First-principles data

With MACE-MPA-0 (machine-learned potential), we obtain for Ti4MoCu3 (P4/mmm) a lowest optical phonon at the zone centre (negative if imaginary) of 78.36 cm⁻¹.